{"compound": "gaseous TiCp(OMe)", "system": "name: (cyclopentadienyl)(methoxo)titanium", "method": "G0W0@ωB97X-D3(BJ)//ωB97X-D3(BJ)", "remark": "not checked against measurements", "binding energy of occupied level 1 (counted from the highest, with levels of like energy grouped) [eV]": 6.1, "binding energy of occupied level 2 (counted from the highest, with levels of like energy grouped) [eV]": 7.0, "binding energy of occupied level 3 (counted from the highest, with levels of like energy grouped) [eV]": 9.0, "binding energy of occupied level 4 (counted from the highest, with levels of like energy grouped) [eV]": 10.2, "binding energy of occupied level 5 (counted from the highest, with levels of like energy grouped) [eV]": 13.2, "binding energy of occupied level 6 (counted from the highest, with levels of like energy grouped) [eV]": 13.2}
{"compound": "vacant Ge site near the boundary between Al2O3 and a Ge(001) substrate", "system": "0.6 Å into the Ge from interface 1, the upper (001) face of Ge against Al2O3, at a site bonded to 2 Ge + 2 O, Fermi level at the VBM of Ge, against Ge", "method": "HISS", "remark": "one site in one model; the defect moves or rebonds away from this site; its rebonding leaves an atom further out short of a bond; not converged with the cell's size; not checked against measurements", "formation energy (charge -3) [eV]": 4.16, "formation energy (charge -4) [eV]": 4.76}
{"compound": "otherwise hydrogen-terminated Si(110) surface", "system": "band of the wag of SiH2 bonded to Cl and Ge (one mode per cell) at the reacting site after the step SiH2Cl2(g) → SiH2Cl* + Cl* (at two bonded surface atoms (bare Si and bare Ge)), 1.3 nm² cell", "method": "PBEsol", "remark": "not checked against measurements; the product may have lower forms; rough, from few k-points", "infrared intensity (per cell, summed over both in-plane directions) [km/mol]": 98}
{"compound": "Pt_Ti in a-Ti35Al15N50", "system": "mean over sites", "method": "PBEsol on r2SCAN geometries", "remark": "not checked against measurements; a learned potential made the glass", "substitution energy (against bulk Pt and bulk Ti) [eV]": 3.31}
{"compound": "WOCl4* → WOCl3* + Cl* on O-precovered, Si-terminated tetragonal WSi2(112) (12.1 O/nm²)", "system": "1.24 nm² cell", "method": "rev-vdW-DF2", "remark": "this method puts whole depositions too far uphill; the surface itself rearranges; it may split as it lands; the layer rearranges into a higher form than its reference, and a lower one may exist; an adsorbed state may be short-lived; may include a further rebuilding of the surface", "reaction energy (each species adsorbed separately) [eV]": 0.63}
{"compound": "chlorine adatom on tungsten (100)", "method": "r2SCAN+rVV10", "remark": "not checked against measurements; the program warned about an electronic state; the slab's magnetism may be an artefact", "adsorption energy from the free atom (negative if bound) [eV]": -4.884}
{"compound": "GeCl4 adsorbed on bare monoclinic HfO2(-111)", "system": "coverage 0.76 per nm², intact", "method": "RPBE-D3//r2SCAN+rVV10", "remark": "not checked against measurements; at best metastable, as a reacted form is lower in r2SCAN+rVV10", "adsorption energy (negative if bound) [eV]": -1.15}
{"compound": "atomic O adlayer on Rh(100)", "system": "1.16 nm² cell", "method": "rev-vdW-DF2", "remark": "the surface itself rearranges", "mean formation energy per adsorbate (5.2 per nm², against O2(g)) [eV]": -2.09, "mean formation energy per adsorbate (7.7 per nm², against O2(g)) [eV]": -2.03, "mean formation energy per adsorbate (10.3 per nm², against O2(g)) [eV]": -1.84}
{"compound": "wurtzite gallium nitride", "system": "As_i defect, charge +3, no free-carrier scattering, averaged over directions", "method": "r2SCAN + T-matrix and Boltzmann transport", "remark": "this method missed its lab check on dopants that give free carriers; the defect's scattering is probably a little low", "threshold defect concentration (lowering the lattice thermal conductivity at 300 K by 10%) [cm⁻³]": 2.2e+18, "threshold defect concentration (lowering the lattice thermal conductivity at 300 K by 50%) [cm⁻³]": 2.8e+19}
{"compound": "N2H4 adsorbed on Ru(10-15) precovered with 1.2 dmbd per nm²", "system": "1.69 nm² cell, dmbd: 2,3-dimethylbutadiene", "method": "rev-vdW-DF2", "remark": "this method missed its lab check on clean surfaces; the clean surface's cell may differ in width", "change in adsorption energy from the clean surface (positive if weaker) [eV]": 0.17}
{"compound": "gaseous Sb(OMe)2", "system": "name: dimethoxoantimony", "method": "G0W0@ωB97X-D3(BJ)//ωB97X-D3(BJ)", "remark": "not checked against measurements", "binding energy of occupied level 13 (counted from the highest, with levels of like energy grouped) [eV]": 15.8, "binding energy of occupied level 14 (counted from the highest, with levels of like energy grouped) [eV]": 17.7, "binding energy of occupied level 15 (counted from the highest, with levels of like energy grouped) [eV]": 18.1, "binding energy of occupied level 16 (counted from the highest, with levels of like energy grouped) [eV]": 22.1, "binding energy of occupied level 17 (counted from the highest, with levels of like energy grouped) [eV]": 22.3, "binding energy of occupied level 18 (counted from the highest, with levels of like energy grouped) [eV]": 30.3}
{"compound": "amorphous oxide of In and Ga in the atomic ratio 1:5", "system": "O atom (neighbours Ga at 1.78 Å (which has 4 O), Ga at 1.85 Å (5 O), Ga at 2.03 Å (5 O)), defect-free, quenched sample 3, 1 eV broadening, energy scale calibrated to ZnO's measured peak", "method": "r2SCAN with half a core hole", "remark": "not checked against measurements; a learned potential made the glass", "peak cross-section of the O K-edge absorption (1st of 4 peaks) [Mb]": 1.05, "peak cross-section of the O K-edge absorption (2nd of 4 peaks) [Mb]": 0.95, "peak cross-section of the O K-edge absorption (3rd of 4 peaks) [Mb]": 0.98, "peak cross-section of the O K-edge absorption (4th of 4 peaks) [Mb]": 0.49}